With DFT (PBE), we obtain for Rb₂Mn₅S₆ (F222, no. 22) a net magnetization of 0.4 μB per atom.

Calculations on PbSnSeS (Pmn2₁, no. 31) with HSE06 hybrid DFT yield a theoretical minimum direct band gap of 1.45 eV.